First-principles data

## hydroxylated monoclinic ZrO2(-111), with 2.3 terminal OH, 2.3 bridging OH and 2.3 H2O per nm², recoil ejection of H2O from the surface, center-of-mass impulse on H2O along the outward normal, with its O atom 0.23 Å below the highest atom and 1 O-Zr bond to the substrate, cell area 1.33 nm², T = 0 K
HSE06 on r2SCAN geometries results
remark: not checked against measurements
frozen-fragment dissociation energy for loss of neutral H2O: 1.42 eV

## Mo(110), with half a layer of O in threefold hollows (2×1), one impact of a neutral 35 eV Ar atom, incident along the normal, on a line that passes 0.97 Å from Mo 0.1 Å below the top and 1.70 Å from Mo at the top, slab at 0 K, depths below the host's highest atom, negative above it
r2SCAN molecular dynamics results
remark: one trajectory, not a mean
E_k(projectile) at t = 29.4 fs: 8.10 eV
E_k(projectile) at t = 41.7 fs: 6.01 eV
E_k(projectile) at t = 53.3 fs: 6.14 eV
E_k(projectile) at t = 64.6 fs: 7.83 eV
E_k(projectile) at t = 85.3 fs: 8.29 eV
E_k(projectile) at t = 95.6 fs: 8.29 eV

## corundum (Al2O3), nearest-neighbor Ga(Al)–Y(Al) pair, ground-state configuration in each charge state
DFT-HSE06 results
remark: the supercell may bias an open shell's anisotropy; not checked against measurements
strain derivative of the defect formation energy, dE_f/dε, for biaxial tension in the (001) plane, q = +1, E_F at the VBM: -435 meV/%
rate of change of the formation energy with uniaxial-stress tensile strain along [100], q = +1, Fermi energy at the valence band edge, lowest value over orientations: -175 meV/%
max. dE_f/dε over orientations (uniaxial stress ∥ [100], tensile ε > 0, q = +1, E_F = E_VBM): -130 meV/%

## C dangling bond (backed by three C, a C on a Si site of the top layer) with added O near the interface of SiO2 on the polar faces of 4H-SiC (model 4), 1.1 Å from the SiO2/4H-SiC(0001) Si-face interface (interface 1), on the 4H-SiC side
HISS results
remark: one site in one model; shallow levels aren't counted; a lower structure may be missing; the passivant also bonds to other atoms; the defect moves or rebonds away from this site; its depth differs with its charge
equilibrium charge state for E_F = E_VBM of 4H-SiC: 1 e
equilibrium charge state at E_F = E_C in 4H-SiC: -1 e

## Cu (space group Fm-3m), (100) cleavage with Ti replacing Cu atoms at the fracture plane, Ti areal density 3.92 nm⁻², i.e. 1 per 4 in-plane primitive cells, uncharged cell, interlayer spacing 1.79 Å at the cut
RPBE on rescaled r2SCAN geometries results
remark: not checked against measurements
relaxed cleavage energy (sum over both faces): 2.71 J m-2

## the transition state for diffusion of N into the ferromagnetic Co(0001) surface, the most weakly bound atom of an adsorbed layer of 4.2 N atoms/nm² (2 per cell), with the others left on the surface, between its most stable site up to 2.15 Å deep and that 2.15 to 4.3 Å deep
rev-vdW-DF2 results
magnitude of the largest host-atom displacement from all N in the simulation cell: 0.27 Å
host-lattice strain energy per cell due to all N atoms: 1.31 eV

## HfO2 (polar orthorhombic, No. 29) doped with Ba and Ta on 6.25% and 12.5% of the cation sites respectively, zero stress, single Hf26Ta4Ba2O64 SQS, lowest-energy unconstrained switching path found, 32 f.u. reversed
DFT (LDA) results
remark: not checked against measurements
polarization switching barrier: 24.0 meV per formula unit

## Si(OEt)4 adsorbed on Si(111), with one Cl on each top Si atom, coverage 0.87 per nm², intact
r2SCAN+rVV10 results
net charge of the adsorbed species by Bader partitioning: 0.00 e
vacuum-level change caused by the adsorbate: -0.14 eV

## perovskite SrTiO3 with 1 Bi for Sr and 1 Na for Sr in 8 formula units, lowest arrangement found, stress-free, space group P1, pseudocubic axes a ≤ b ≤ c, single domain at 0 K and fixed strain
r2SCAN+rVV10 with PBEsol's Born charges and ε∞ results
remark: this method missed its lab check; a very soft mode makes the permittivity uncertain along one axis; functionals disagree over twofold along one direction; functionals give different space groups; the cell is polar, so this may be a frozen ferroelectric's response; its force constants are noisier than usual; omits the quantum motion that keeps real SrTiO3 non-polar
average static permittivity ⟨ε_s⟩: 365
static ε_r (E ∥ a): 181
static κ along the b axis: 850
static dielectric tensor component ε_cc: 68.4

## GaN, nearest-neighbor As(N)–Fe(Ga) pair, charge 0, spin 5/2, about C3v symmetry, nucleus: Ga with 4 N at 1.93 to 1.97 Å, 2.89 Å from the atom with the most spin, mean of 3 alike
PBEsol on HSE06 geometries results
⁶⁹Ga quadrupole coupling constant: -7.41 MHz
local spin population from Voronoi analysis: 0.011 electrons

## amorphous In-Ga-Zn oxide (In:Ga:Zn = 1:1:4), O atom (bonded to 3 In at 2.08 to 2.11 Å), defect-free, quenched sample 5
HSE06 on r2SCAN geometries results
remark: such values missed their lab check; a learned potential made the glass
¹⁷O quadrupolar coupling constant C_Q: 4.13 MHz

## polar orthorhombic HfO2 (space group Pca21), nearest-neighbor Al(Hf)–F(O) pair, charge +1, spin 1/2, on the O site with 3 Hf at a mean 2.10 Å, about C1 symmetry, nucleus: Hf with 7 O at 2.01 to 2.30 Å, 2.3 Å from the atom with the most spin
PBEsol on HSE06 geometries results
remark: a lower, rearranged state exists; the electron may be partly the host's own
local spin population from Voronoi analysis: -0.005 electrons

## O vacancy with 2 N in place of 2 O beside it near the interface of Al2O3 on Si(001), interface 1 (upper Si(001) against Al2O3) + 0.2 Å into a-Al2O3
DFT-HSE06 results
remark: one site in one model; its rebonding leaves an atom further out short of a bond; this method missed its lab check
29Si isotropic hyperfine interaction at the main spin-bearing atom, charge state +1: -246.2 MHz

## ceria (CeO2) (space group Fm-3m), Rh on Ce's site
DFT-HSE06 results
remark: a further charge may be stable
highest stable charge state: 7 e
lowest thermodynamically stable charge state: -3 e

## interstitial O near the a-HfO2/a-In3GaZn2O8 interface, interface 2, 4.3 Å into a-In3GaZn2O8, bonds to 1 In + 2 O (q = +2) and to 3 In + 1 Zn (q = -2)
TASK results
remark: one site in one model; includes a wider rearrangement of the stack; not converged with the cell's size; the same calculation in HSE06 missed its lab check
disproportionation energy U_eff for 2 D^q → D^(q+1) + D^(q−1), q = -1: -0.53 eV

## β-ZrF4(100) with one added ZrF4 unit, ligand transfer F* + Si(CH3)4 → CH3* + SiF(CH3)3, which hands CH3 to the added Zr atom (originally bonded to 6 F), 1.54 nm² cell
HSE06-D3(BJ)//r2SCAN+rVV10 results
remark: r2SCAN+rVV10 missed its lab check on barriers; a lower path may exist
ΔE‡ relative to the adsorbed state: 1.54 eV
ΔE_TS (relative to the separated reactants): 1.08 eV
reverse barrier height referenced to the adsorbed products: 1.24 eV
E_a,overall (largest rise from any state to a later one, incl. desorption): 1.54 eV

## amorphous Si2N2O, reaction Si-N + CH3OH → Si-OCH3 + H-N of one molecule with one Si-N bond, at one 1.69 Å bond picked as typical, with the attacked Si bonded to 1 O and 3 N, and the leaving N to 3 Si at angles of 90° and 156° to the bond
PBE0-D3(BJ) on r2SCAN+rVV10 geometries results
remark: a learned potential made the glass; the attacked bond doesn't fully break
theoretical Γ-point band gap of the cell at the transition state: 5.05 eV
theoretical zone-centre energy gap of the cell at the product geometry: 5.02 eV

## Rh(CH2CHCHCH2)Cp adsorbed on Rh(111) precovered with 10.2 O per nm², 1.57 nm² surface supercell
optB88-vdW//rev-vdW-DF2 results
remark: the same calculation in rev-vdW-DF2 missed its lab check on clean surfaces
formation energy (against Rh(CH2CHCHCH2)Cp(g)): -1.63 eV
coverage-induced change in adsorption energy from the clean surface (positive if weaker): 1.18 eV

## amorphous In-Ga-Zn-O (In:Ga:Zn = 1:3:6), O atom (bonded to 2 In, 1 Ga and 1 Zn; 2.70 Å from the defect) at an O vacancy holding one H (charge -1; as H on metal; the missing O was bonded to 3 In and 1 Zn; nearest metals In at 2.1 Å, Zn at 2.3 Å, In at 2.4 Å, In at 2.4 Å and In at 3.1 Å)
DFT-r2SCAN results
remark: such values missed their lab check; a learned potential made the glass; it may ionize in a larger cell; metals trap two of the electrons, and in HSE06 such forms are almost never as stable as charge +1
¹⁷O quadrupolar coupling constant C_Q: 2.59 MHz
quadrupolar asymmetry parameter η_Q: 0.29

## luzonite AlAs4Ga3, W(Al), alloy with ordered site occupancies, growth conditions best suited to forming the defect, μ_W − μ_W(elemental) = 0 eV, μ_Al − μ_Al(elemental) = -1.09 eV
r2SCAN with HSE06 band edges results
remark: not converged with the cell's size; not checked against measurements
ΔE_f(q = +2) with the Fermi energy at the VBM: 2.06 eV

## Ca-substituted m-phase Hf0.75Zr0.25O2 (P21/c) with a Ca cation fraction of 3.12% and a compensating O-vacancy fraction of 1.56%, fully relaxed, single Hf23Zr8CaO63 SQS
DFT-PBEsol results
remark: not checked against measurements
relative energy (polar Pca2_1 phase = 0): -51.4 meV per formula unit

## clean TiN(100), surface Ti atom (bonded to 5 N, and to I of the adsorbate; 0.1 Å below the adsorbate-free surface's top heavy atom; one of 3 alike) beside reacted SiI4 (split into I3Si (on Ti) and I (on Ti)), at a coverage of 0.86/nm²
r2SCAN on r2SCAN+rVV10 geometries results
remark: other products may be lower
Bader atomic charge q(Ti) in the electronic ground state: 1.84 e
final-state Bader charge of Ti, including the core-hole charge: 1.46 e
CLS_max − CLS_min for Ti 2p3/2 over like atoms (initial state): 0.18 eV

## the reaction Mo(NH3)Cp2* → Mo(NH3)(Cp)* + (Cp)* on Mo/N-terminated β-Mo2N(001)
rev-vdW-DF2 results
remark: this method missed its lab check; an adsorbate's ring lies on the surface, and has nearly left its metal; the barrier may be far too high, as the path may not begin at the reactant's lowest pose; no saddle was found on the path
barrier along the proposed path, relative to the adsorbed reactant: 0.43 eV

## MgO, nearest-neighbor F(O)–Vac(Mg) pair, charge 0, spin 1/2, about C4v symmetry, nucleus: O with 5 Mg at 2.01 to 2.06 Å, 3.06 Å from the atom with the most spin, mean of 4 alike
DFT-HSE06 results
remark: HSE06, which gave the structure, may spread the hole too far
isotropic part of the ¹⁷O hyperfine tensor: -2.65 MHz
¹⁷O dipolar hyperfine coupling T (A∥ = a_iso + 2T): -4.61 MHz
nuclear quadrupole coupling constant of ¹⁷O: 1.03 MHz
electric field gradient asymmetry parameter: 0.69
local spin population from Voronoi analysis: 0.026 electrons
s-orbital spin population in the atom's PAW sphere: 0.001 electrons

## amorphous In-Ga-Zn-O (In:Ga:Zn = 1:3:2), O atom (bonded to 3 Ga; 2.86 Å from the defect) at an O vacancy (charge +2; the missing O was bonded to 3 Ga; nearest metals Ga at 1.9 Å, Ga at 2.1 Å, Ga at 2.4 Å, Ga at 3.3 Å and Ga at 3.3 Å)
HSE06 on r2SCAN geometries results
remark: such values missed their lab check; a learned potential made the glass; includes a lasting rearrangement of the glass
¹⁷O quadrupolar coupling constant C_Q: 5.35 MHz

## bulk FeF3 crystal (space group R-3c), etch reaction FeF3(s) + CH4(g) → FeF2(CH3)(g) + HF(g)
rev-vdW-DF2//r2SCAN+rVV10 results
remark: only r2SCAN+rVV10 has a lab check's verdict
overall reaction energy per atom removed: 3.03 eV

## Al (space group Fm-3m), pair of substitutional titanium (replacing aluminum) and interstitial boron atoms, 108 atoms in the defect-free supercell
PBEsol on rescaled r2SCAN geometries results
remark: not checked against measurements; the interaction reaches far, so further shells and periodic images may matter; only an order of magnitude, with no vibrational entropy
log10 of the equilibrium association constant K = [XY]/([X][Y]) in dilute solution at 100 °C (pair and free-solute concentrations per host atom): 4.8
log10 of the equilibrium association constant K = [XY]/([X][Y]) in dilute solution at 400 °C (pair and free-solute concentrations per host atom): 3.1

## SiI3OCH3 adsorbate on the Si termination of HfSi(210) (axis convention b < c < a)
rev-vdW-DF2 results
remark: an adsorbate has partly split; some starts fell apart, so it may be short-lived
shortest Si-Si bond length at the adsorbate/surface interface: 2.78 Å
shortest adsorbate-to-substrate I–Hf bond distance: 2.84 Å
carbon–hydrogen bond length in the adsorbate: 1.10 Å
carbon–oxygen bond length in the adsorbate: 1.43 Å
oxygen–silicon bond length in the adsorbate: 1.65 Å
longest Si-I bond length in the adsorbate: 3.12 Å

## alpha-quartz GeO2, interstitial molybdenum (Mo(i)) diffusion, path: the lowest for long-range travel along one line, charge +2
DFT-HSE06 results
remark: not checked against measurements
diffusion energy barrier: 1.09 eV

## beta-Si3N4 (0001) surface bearing 6.0 NH2 and 6.0 NH per nm², etch step (*N)Si(OH)3 + H2O(g) + NH3(g) → *NH + NH3(g) + Si(OH)4(g) (H2O breaking the last Si-N back bond, with NH3 as the proton's relay; once the site has reacted with 2 H2O), surface unit cell of 1.50 nm²
RPBE//r2SCAN+rVV10 results
remark: not checked against measurements
net reaction energy including product desorption, relative to the separated reactants: -0.89 eV

## gas-phase abstraction Ru(acac)3 + CH3 → Ru(CH3C(O)CHC(CH2)O)(acac)2 + CH4, acac: acetylacetonate
PW6B95-D3(BJ)//ωB97X-D3(BJ) results
remark: the same calculation in ωB97M-V missed its lab check on activation energies
Δ‡H at 298 K (triplet PES, referenced to separated reactants): 24.1 kJ mol⁻¹

## amorphous In-Ga-Zn-O (In:Ga:Zn = 1:1:2), O atom (bonded to 2 In and 1 Ga at 1.83 to 2.16 Å), defect-free, melt-quenched sample 8
DFT-r2SCAN results
remark: such values missed their lab check; a learned potential made the glass
¹⁷O quadrupolar coupling constant C_Q: 4.76 MHz
quadrupolar asymmetry parameter η_Q: 0.25